{"formula": "La₆Ga₂Ge", "sg": "P6̄2m", "case": "(101̄1) surface plane", "xc": "r2SCAN meta-GGA", "surface energy [J/m²]": 0.85}
{"formula": "Pb₂As₂O₇", "sg": "C2/m", "case": "(010) surface plane", "xc": "r2SCAN meta-GGA", "surface energy [J/m²]": 0.22}
{"formula": "TlPO₄", "sg": "Pnma", "xc": "r2SCAN+rVV10", "formation energy [eV per atom]": -1.80}
{"formula": "Th₃PaC₄", "sg": "P4/mmm", "xc": "r2SCAN+rVV10", "bulk modulus [GPa]": 145}
{"formula": "Sc₂CoGe₆", "sg": "C2/m", "xc": "r2SCAN meta-GGA", "density [g/cm³]": 6.20, "energy above competing phases [meV/atom]": -1, "cohesive energy [eV/atom]": 4.44, "states at Fermi level [per eV per atom]": 0.36}
{"formula": "TiWC₂", "sg": "P6₃/mmc", "xc": "r2SCAN meta-GGA", "bulk modulus [GPa]": 314}
{"formula": "CaPbMgI₆", "sg": "P312", "case": "ion: Mn2+", "xc": "r2SCAN+U, scaled to measurement", "energy of Mn²⁺'s emission from r2SCAN+U [eV]": 1.92}
{"formula": "Li₂FeO₂", "sg": "C2/m", "xc": "HSE06 hybrid DFT", "theoretical least direct gap [eV]": 2.96, "density [g/cm³]": 3.78, "energy above competing phases [meV/atom]": 73}
{"formula": "Mo2FeB2", "sg": "P4/mbm", "xc": "r2SCAN meta-GGA", "magnetic moment [μB per atom]": 0.00}
{"formula": "Ba2SrMgSi2O8", "sg": "P-3m1", "xc": "r2SCAN meta-GGA", "electronic permittivity by r2SCAN": 3.21}
{"formula": "Ag2BiNbO6", "sg": "R3", "xc": "r2SCAN meta-GGA", "bulk modulus [GPa]": 92}
{"formula": "Pt₂NiAl", "sg": "P4/mmm", "xc": "r2SCAN meta-GGA", "formation energy [eV per atom]": -0.71}